Within DFT (PBEsol), γ-nickel is found to have a DOS within ~0.2 eV of E_F of 1.607 states/eV per atom, a Fermi-surface average of v_F of 2.937 10⁵ m/s, a DOS spin polarization near E_F of -78.65 %, a VRH shear modulus G of 107.2 GPa, an E_VRH of 278.3 GPa and a single-crystal elastic constant C11 of 317.2 GPa. As measured, it has a shear modulus of 77 GPa (approximate), a Young's modulus of 210 GPa (approximate) and a C11 of 248.1 GPa (fcc, 298 K).
SrGeCO (R3m) was studied in DFT (PBEsol), where its DOS within ~0.2 eV of E_F equals 1.156 states/eV per atom and its Fermi-surface average of v_F equals 1.740 10⁵ m/s.
Within rev-vdW-DF2, rock-salt tantalum(III) nitride (remark: doubtful) is found to have a DOS within ~0.2 eV of E_F of 0.378 states/eV per atom.
CuCd4Sb3 (P-6m2) (pressure: 1 GPa) was studied in DFT (r2SCAN), where its DOS within ~0.2 eV of E_F equals 0.393 states/eV per atom.
Within optB88-vdW, NbWS2Se2 (P3m1) (biaxially strained by +2% in the (0001) plane) is found to have a DOS within ~0.2 eV of E_F of 0.505 states/eV per atom.
Within WC, MnP-type iron monoarsenide (biaxially strained by -2.4% in the (010) plane) (remark: doubtful) is found to have a DOS within ~0.2 eV of E_F of 0.448 states/eV per atom.
Within DFT (LDA), LaGe3 (Pm-3m) is found to have a DOS within ~0.2 eV of E_F of 0.585 states/eV per atom, a VRH shear modulus G of 47.58 GPa, an E_VRH of 119.8 GPa, a single-crystal elastic constant C11 of 132.7 GPa, a single-crystal elastic constant C12 of 58.22 GPa and a single-crystal elastic constant C44 of 56.08 GPa.
Within RPBE, ScVC2 (R-3m) (biaxially strained by -1.2% in the (10-10) plane) is found to have a DOS within ~0.2 eV of E_F of 0.212 states/eV per atom and a Fermi-surface average of v_F of 4.155 10⁵ m/s.
Within DFT (PBEsol), Fe3CoPtNi (P4mm) is found to have a DOS within ~0.2 eV of E_F of 0.965 states/eV per atom, a DOS spin polarization near E_F of -63.40 % and a highest spin moment of any atom of 2.757 Bohr magnetons.
cupric telluride (F-43m) was studied in DFT (r2SCAN), where its DOS within ~0.2 eV of E_F equals 0.735 states/eV per atom and its Fermi-surface average of v_F equals 6.329 10⁵ m/s.
TaOsMgZn (P4mm) (at 8 GPa) was studied in DFT (PBE), where its DOS within ~0.2 eV of E_F equals 0.473 states/eV per atom and its Fermi-surface average of v_F equals 4.374 10⁵ m/s.
Re3Co3Pt2 (P-6m2) (shear strain of +1.5% between the [11-20] and [0001] directions) was studied in DFT (PBEsol), where its DOS within ~0.2 eV of E_F equals 0.972 states/eV per atom, its DOS spin polarization near E_F equals -22.63 %, its highest spin moment of any atom equals 0.846 Bohr magnetons, its E(ε) − E(0) equals 1.174 meV/atom and its tangential stress equals 1.913 GPa.
TaNbMo2P4 (Amm2) (biaxially strained by +1.5% in the (001) plane) was studied in DFT (r2SCAN), where its DOS within ~0.2 eV of E_F equals 0.474 states/eV per atom, its E(ε) − E(0) equals 9.148 meV/atom and its average in-plane stress (tensile positive) equals 6.333 GPa.
ZrWS2 (Pmm2) (-3% strain along [010], no Poisson relaxation) was studied in DFT (PBE), where its DOS within ~0.2 eV of E_F equals 0.497 states/eV per atom, its Fermi-surface average of v_F equals 4.862 10⁵ m/s and its stress along the uniaxial loading direction (positive for tension) equals -10.69 GPa.
TiZr2NbN4 (Cmmm) was studied in DFT (PBE), where its DOS within ~0.2 eV of E_F equals 0.429 states/eV per atom.
Nb2Ru4CuAl3 (Amm2) was studied in rSCAN, where its DOS within ~0.2 eV of E_F equals 0.497 states/eV per atom.